Simulation summary

compound	space group	case	observed	theory	remark	result
Bi1 Sc1 Se3	P21/m	-	-	HSE06	-	calculated band gap 1.59 eV
Mg2 N2 Sr1	P-3m1	-	-	the Wannier-Mott model (on r²SCAN's masses and permittivity)	-	exciton binding energy E_b (Wannier–Mott model) 0.078 eV; effective Bohr radius of the Mott-Wannier exciton 17.2 Å
Bi17 O36 Tc1 Y6	P1	-	-	r2SCAN	the magnetic order is undecided	maximum atomic magnetic moment μ_max 2.18 Bohr magnetons; net magnetization 0.05 T; energy by which FM order is favored over the best competing order 0.0 meV per magnetic atom
Mn2CoB2	P4/mbm	(201) surface, slab: large	-	RPBE	-	H adsorption energy (RPBE) -0.455 eV; ΔE_CO* (RPBE) -1.22 eV; relative adsorption energy E_ad(H) − E_ad(CO) at the RPBE level 0.76 eV
Cu24 Mo4 Se32 Tc1 Ti3	I-42m	-	-	HSE06	-	calculated band gap 0.00 eV
L12 Pd3Au	-	-	-	r2SCAN	-	shear modulus 48 GPa; tensile modulus 131 GPa
Ba3In(BO3)3	R-3	-	-	HSE06	-	calculated band gap 5.46 eV
Al	Fm-3m	(110) surface	Al (Fm-3m): mean surface energy = 1.08 J/m² (at the melting point)	r2SCAN	-	E_surf 1.14 J/m2